scandium aluminate [#155], -2.4% [0001] uniaxial strain
functional: GGA-PBE
hole effective mass m<sub>h</sub>* harmonically averaged over directions: 1.128 m₀
elastic strain energy: 4.925 meV/atom
uniaxial stress (tension positive): -6.147 GPa

WVSSe<sub>3</sub> [#156], in the unit cell of WMoSSe<sub>3</sub>
functional: PBE+D3(BJ)
average distance from each atom to its closest neighbor: 2.464 Å
average distance from the V site to its 6 nearest neighbors: 2.472 Å

LaPd<sub>2</sub>Si<sub>3</sub> [#191], in the unit cell of LaPd<sub>2</sub>Ga<sub>3</sub>
functional: GGA-PBEsol
lowest ω<sub>opt</sub>(Γ) (< 0 if imaginary): 42.25 1/cm

dibarium silicide [#225], under biaxial strain of +0.75% in the (001) plane
functional: GGA-PBE
atomic volume: 43 Å³/atom